Calculated properties

Calculations on MgIn2Se2Te2 (C2) with rSCAN (remark: doubtful) yield a directional harmonic mean hole mass ⟨1/m_h*⟩⁻¹ of 0.327 m0.
Calculations on zinc-blende CdS with DFT-LDA yield a directional harmonic mean hole mass ⟨1/m_h*⟩⁻¹ of 0.253 m0. In the lab, CdS (phase not stated) shows a hole mass of 0.8 m_e (weighted average).
Calculations on trigonal SrTeWO6 (P3) (same cell size and shape as BaTeWO6) with HSE06 hybrid DFT (remark: doubtful) yield a directional harmonic mean hole mass ⟨1/m_h*⟩⁻¹ of 4.927 m0.
With DFT (PBEsol), we obtain for orthorhombic PbZn3SSe3 (Pmm2) (uniaxially strained by +0.5% along [010]) (remark: doubtful) a directional harmonic mean hole mass ⟨1/m_h*⟩⁻¹ of 0.452 m0.
With N12, we obtain for tetragonal Na2SnBrI3 (I4mm) (P = 1.5 GPa) a directional harmonic mean hole mass ⟨1/m_h*⟩⁻¹ of 0.111 m0.
With HSE06+D3, we obtain for C7H6ClN3O4S2 (P1) (+1% biaxial strain in the (001) plane) (remark: doubtful) a directional harmonic mean hole mass ⟨1/m_h*⟩⁻¹ of 5.344 m0.
Calculations on ZnY2GeN4 (I-42m) with DFT (PBEsol) yield a directional harmonic mean hole mass ⟨1/m_h*⟩⁻¹ of 1.492 m0, a G_VRH of 29.21 GPa, a Young's modulus E in the Hill approximation of 81.38 GPa, a second-order elastic constant C11 of 157.6 GPa and a second-order elastic constant C12 of 112.2 GPa.
With TASK, we obtain for rhombohedral Pb3HgS3Se (R3m) a directional harmonic mean hole mass ⟨1/m_h*⟩⁻¹ of 0.526 m0.
Calculations on tetragonal CaPb2Te3 (I4/mmm) with DFT (PBEsol) (remark: doubtful) yield a directional harmonic mean hole mass ⟨1/m_h*⟩⁻¹ of 0.139 m0.
Calculations on O1-NiO2 (applied [11-20]–[1-100] shear of +1.12%) with DFT-LDA (remark: doubtful) yield a directional harmonic mean hole mass ⟨1/m_h*⟩⁻¹ of 2.998 m0.
With r²SCAN+rVV10, we obtain for monoclinic C2H6Hg (P2_1/c) (P = 0.5 GPa) (remark: doubtful) a directional harmonic mean hole mass ⟨1/m_h*⟩⁻¹ of 1.796 m0.
Calculations on cubic VCoGe (F-43m) with r2SCAN meta-GGA yield a directional harmonic mean hole mass ⟨1/m_h*⟩⁻¹ of 1.389 m0, a G_VRH of 100.0 GPa, a Young's modulus E in the Hill approximation of 255.9 GPa, a relative total energy (P4/nmm phase taken as zero) of -387.3 meV atom⁻¹ and a Poisson's ratio (Voigt–Reuss–Hill average) of 0.279.
With r²SCAN+D3(BJ), we obtain for triclinic C20H10N4S2 (P-1) a directional harmonic mean hole mass ⟨1/m_h*⟩⁻¹ of 5.715 m0.
With HSEsol, we obtain for tetragonal K2TiBr6 (I4/m) (remark: doubtful) a directional harmonic mean hole mass ⟨1/m_h*⟩⁻¹ of 1.560 m0.
With r2SCAN meta-GGA, we obtain for tetragonal Cs3AlF6 (I4/mmm) (remark: doubtful) a directional harmonic mean hole mass ⟨1/m_h*⟩⁻¹ of 3.954 m0.
Calculations on tetragonal AuBGeS4 (I-4) with WC yield a directional harmonic mean hole mass ⟨1/m_h*⟩⁻¹ of 1.134 m0.
With r²SCAN-L, we obtain for triclinic Mg2HfTiN4 (P-1) (P-1 ordered phase) (remark: doubtful: the cells may differ in a second way, such as a distortion that only some of them made, so their differences needn't come from the stated change) a directional harmonic mean hole mass ⟨1/m_h*⟩⁻¹ of 0.468 m0.
With DFT (PBEsol), we obtain for Tl2MnSiTe4 (I-42m) a directional harmonic mean hole mass ⟨1/m_h*⟩⁻¹ of 0.525 m0, a G_VRH of 13.07 GPa, a Young's modulus E in the Hill approximation of 33.87 GPa, a largest local magnetic moment (spin contribution) of 4.204 μ_B, a Poisson's ratio (Voigt–Reuss–Hill average) of 0.295 and a polycrystalline P-wave velocity of 2.518 km s⁻¹.
With DFT (PBEsol), we obtain for rhombohedral ZnSnSe3 (R-3) (remark: doubtful: the gap is so narrow that the bands may be inverted) a directional harmonic mean hole mass ⟨1/m_h*⟩⁻¹ of 0.367 m0.
With r2SCAN meta-GGA, we obtain for trigonal PbCdS2 (P3m1) (same cell size and shape as PbCdSe2) (remark: doubtful) a directional harmonic mean hole mass ⟨1/m_h*⟩⁻¹ of 0.910 m0.
With rVV10, we obtain for α-CF4 (C2/c) (at 6 GPa) (remark: doubtful) a directional harmonic mean hole mass ⟨1/m_h*⟩⁻¹ of 5.758 m0.
With DFT-LDA, we obtain for monoclinic Cu2InAlO4 (P2/m) a directional harmonic mean hole mass ⟨1/m_h*⟩⁻¹ of 1.143 m0.
Calculations on hexagonal ZnSe (P6_3mc) with DFT (PBEsol) yield a directional harmonic mean hole mass ⟨1/m_h*⟩⁻¹ of 0.234 m0. In experiments on ZnSe (zincblende, F-43m), the hole mass is 0.6 m_e.
With r2SCAN meta-GGA, we obtain for tetragonal Y2O2Te (I4/mmm) (+2% equibiaxial strain in (110), other strain components zero) a directional harmonic mean hole mass ⟨1/m_h*⟩⁻¹ of 0.451 m0, an energy difference ΔE with respect to the unstrained lattice of 9.184 meV atom⁻¹ and an average of the two in-plane principal stresses (tension taken as positive) of 3.670 GPa.